Task: estimate the r²SCAN result for PuMo2Si2C (space group #123).
Answer: computed band gap with spin-orbit coupling 0.00 eV

Q: What does HSE06 give for ordered AlSb0.125As0.875 (space group #216)?
A: The computed band gap with spin-orbit coupling is 1.51 eV.

Q: What does r²SCAN give for YNiIr2B (space group #123)?
A: The computed band gap with spin-orbit coupling is 0.00 eV.

Q: What does HSE06 give for BaHfBi2 (space group #166)?
A: The computed band gap with spin-orbit coupling is 0.00 eV.

Task: estimate the r²SCAN result for YMgSn2 (space group #123).
Answer: computed band gap with spin-orbit coupling 0.00 eV

Q: What does r²SCAN give for CaLaAu2 (space group #38)?
A: The computed band gap with spin-orbit coupling is 0.00 eV.

Task: estimate the r2SCAN+rVV10 result for pyrite-type Ir3Te8 (space group #148).
Answer: computed band gap with spin-orbit coupling 0.00 eV

Q: What does r²SCAN give for FeIr3 (space group #123)?
A: The computed band gap with spin-orbit coupling is 0.00 eV.

Task: estimate the r²SCAN result for MnCoSn4 (space group I422).
Answer: computed band gap with spin-orbit coupling 0.00 eV

Q: What does r²SCAN give for La2In2Sn (space group Cmcm)?
A: The computed band gap with spin-orbit coupling is 0.00 eV.

Task: estimate the r²SCAN result for IrPd4Pt15 (space group #123).
Answer: computed band gap with spin-orbit coupling 0.00 eV

Task: estimate the HSE06 result for Cu6SnWS8 (space group #115).
Answer: computed band gap with spin-orbit coupling 0.60 eV